amorphous SiO2 surface bearing 4.1 OH groups per nm², reaction O-H* + Ru(chd)(CO)3 → O-Ru(CO)3(chd·H)* (Ru(chd)(CO)3 = tricarbonyl(1,3-cyclohexadiene)ruthenium) at a full inhibitor layer of trimethoxy(propyl)silane (bound by Si(nPr)(OMe)3 + H* → SiC5H13O2* + CH4O; 2.8 per nm²), less one molecule per cell,, 10 Pa gas pressure, 1.45 nm² cell by transition-state theory on rev-vdW-DF2//r2SCAN+rVV10 (remark: not checked against measurements; one patch of a glass that a learned potential made; the product can fall back, so it assumes a further step that takes 1 s; the slab has a lower form; with estimated vibrations) -> log10 of the net rate per site in s⁻¹ at 150 °C, ignoring competing reactions -27.1, log10 of the net rate per site in s⁻¹ at 250 °C, ignoring competing reactions -24.8, log10 of the net rate per site in s⁻¹ at 350 °C, ignoring competing reactions -23.3
clean Ru(0001) surface, reaction Ru(chd)(CO)3 → Ru(chd)(CO)2* + CO* (Ru(chd)(CO)3 = tricarbonyl(1,3-cyclohexadiene)ruthenium) at a full inhibitor layer of pyridine (bound by pyridine → pyridine*; 2.5 per nm²), less one molecule per cell,, 10 Pa gas pressure, 1.57 nm² cell by transition-state theory on r2SCAN+rVV10 (remark: not checked against measurements; from a constrained structure, not a true saddle; other bonds change too; with estimated vibrations) -> log10 of the net rate per site in s⁻¹ at 150 °C, ignoring competing reactions 4.2, log10 of the net rate per site in s⁻¹ at 250 °C, ignoring competing reactions 4.1, log10 of the net rate per site in s⁻¹ at 350 °C, ignoring competing reactions 4.1
bare W(110), reaction MoO2Cl2 → MoO2Cl2* (between the inhibitors) at a full inhibitor layer of butylphosphonic acid (bound by BuPO3H2 → PC4H10O3* + ½ H2; 5.4 per nm²), less one molecule per cell,, 1.48 nm² cell, gas at 10 Pa by transition-state theory on optB88-vdW//r2SCAN+rVV10 (remark: not checked against measurements; from a constrained structure, not a true saddle; the adsorbed precursor is ionized, so this holds only at about one per cell; the inhibitors move aside, over an unknown barrier; the reference layer relaxed to a lower form; the top may be a constrained point on the way into the layer; with estimated vibrations) -> log10 of the net rate per site in s⁻¹ at 250 °C, ignoring competing reactions 4.1, log10 of the net rate per site in s⁻¹ at 400 °C, ignoring competing reactions 3.7, log10 of the net rate per site in s⁻¹ at 550 °C, ignoring competing reactions 2.4
amorphous Al2O3 surface bearing 7.2 OH groups per nm², reaction MoCl5 → MoCl4* + Cl* at a full inhibitor layer of 1,2,4-triazole (bound by triazole + OH* → C2H2N3* + H2O; 2.7 per nm²), 10 Pa gas pressure, 1.11 nm² cell by transition-state theory on optB88-vdW//r2SCAN+rVV10 (remark: not checked against measurements; from a constrained structure, not a true saddle; one patch of a glass that a learned potential made; the product can fall back, so it assumes a further step that takes 1 s; the slab has a lower form; the top may be a constrained point on the way into the layer; with estimated vibrations) -> log10 of the net rate per site in s⁻¹ at 250 °C, ignoring competing reactions -1.9, log10 of the net rate per site in s⁻¹ at 400 °C, ignoring competing reactions -2.2, log10 of the net rate per site in s⁻¹ at 550 °C, ignoring competing reactions -4.2
non-crystalline Si3N4 with 4.3 NH2 and 4.3 NH groups per square nanometre and MoO2Br grafted onto N by reaction of MoO2Br2 with a surface N-H group (HBr released), reaction MoO2Br* + H2 → MoHO2* + HBr, 10 Pa gas pressure, 1.16 nm² cell by transition-state theory on optB88-vdW//r2SCAN+rVV10 (remark: not checked against measurements; its edge-sharing tetrahedra may be unusually reactive; one patch of a glass that a learned potential made; the adsorbed by-product has given its proton to another atom; the precursor's own reaction is doubtful; the slab has a lower form) -> log10 of the net rate per site in s⁻¹ at 150 °C, ignoring competing reactions -12.2, log10 of the net rate per site in s⁻¹ at 250 °C, ignoring competing reactions -9.4, log10 of the net rate per site in s⁻¹ at 350 °C, ignoring competing reactions -7.5, log10 of the net rate per site in s⁻¹ at 450 °C, ignoring competing reactions -6.2
clean Cu(111) surface, reaction C2H5O* → C2H4O + H* at a full inhibitor layer of ethanol (bound by EtOH → C2H5O* + ½ H2; 4.7 per nm²), cell footprint 1.48 nm² by transition-state theory on rev-vdW-DF2//r2SCAN+rVV10 (remark: r2SCAN+rVV10 missed its lab check on layers' densities and losses) -> log10 of the net rate per site in s⁻¹ at 150 °C, ignoring competing reactions 3.7, log10 of the net rate per site in s⁻¹ at 250 °C, ignoring competing reactions 5.6, log10 of the net rate per site in s⁻¹ at 350 °C, ignoring competing reactions 6.9, log10 of the net rate per site in s⁻¹ at 450 °C, ignoring competing reactions 7.9
TiO2 (amorphous, 4.1 OH/nm²) with the adsorbate from O-H* + Ru(PhEt)(Et-chd) → O-Ru(PhEt)(Et-chd·H)*, reaction Ru(PhEt)(Et-chd·H)* + H2 → RuH(PhEt)(Et-chd·H)* + H* (with that H on an atom that held the fragment), 10 Pa gas pressure, 1.46 nm² cell by transition-state theory on optB88-vdW//r2SCAN+rVV10 (remark: not checked against measurements; a by-product's leaving isn't counted; a lower path may exist; a product has no bond to the surface, and might desorb; one patch of a glass that a learned potential made; other bonds change too; the precursor's own reaction is doubtful; the product can fall back, so it assumes a further step that takes 1 s; with estimated vibrations) -> log10 of the net rate per site in s⁻¹ at 150 °C, ignoring competing reactions -10.4, log10 of the net rate per site in s⁻¹ at 250 °C, ignoring competing reactions -10.1, log10 of the net rate per site in s⁻¹ at 350 °C, ignoring competing reactions -10.1, log10 of the net rate per site in s⁻¹ at 450 °C, ignoring competing reactions -10.1
amorphous HfO2 with 6.7 OH per nm², reaction O-[C5H13O2Si]* + Hf(OtBu)4 → O-Hf(OtBu)3* + [C5H13O2Si]OtBu* (Hf(OtBu)4 = tetrakis(tert-butoxo)hafnium) at a full inhibitor layer of trimethoxy(propyl)silane (bound by Si(nPr)(OMe)3 + H* → SiC5H13O2* + CH4O; 2.5 per nm²), 1.19 nm² cell, gas at 10 Pa by transition-state theory on r2SCAN+rVV10 (remark: not checked against measurements; a higher saddle may lie on the way; an unconfirmed saddle; crowded by its periodic images; one patch of a glass that a learned potential made; other bonds change too; the product can fall back, so it assumes a further step that takes 1 s; with estimated vibrations) -> log10 of the net rate per site in s⁻¹ at 150 °C, ignoring competing reactions -34.3, log10 of the net rate per site in s⁻¹ at 250 °C, ignoring competing reactions -31.5, log10 of the net rate per site in s⁻¹ at 350 °C, ignoring competing reactions -29.9
Si(100)-(2×1), with one H on each dimer atom, reaction Si-H* + Hf(MeCp)2Me(OMe) → Si-Me* + HfH(MeCp)2(OMe) (Hf(MeCp)2Me(OMe) = methoxo(methyl)bis(methylcyclopentadienyl)hafnium), 1.18 nm² cell, gas at 10 Pa by transition-state theory on r2SCAN+rVV10 (remark: this method missed its lab check on sticking probabilities; with estimated vibrations) -> log10 of the net rate per site in s⁻¹ at 150 °C, ignoring competing reactions -12.7, log10 of the net rate per site in s⁻¹ at 250 °C, ignoring competing reactions -10.9, log10 of the net rate per site in s⁻¹ at 350 °C, ignoring competing reactions -9.6, log10 of the net rate per site in s⁻¹ at 450 °C, ignoring competing reactions -8.6